First-principles data

| crystal | symmetry | system | functional | result |
|---|---|---|---|---|
| Cs6InO3 | C2/m | - | r2SCAN+rVV10 | net magnetic moment 0.00 μB/atom |
| BiZnO3 | R3 | (10-14) surface | r²SCAN | surface energy 0.59 J/m2 |
| Tl2SnSe2 | R-3m | (01-15) surface | r2SCAN+rVV10 | surface energy 0.30 J/m2 |
| SbTe | Fm-3m | (100) slab | r2SCAN+rVV10 | work function 4.32 eV |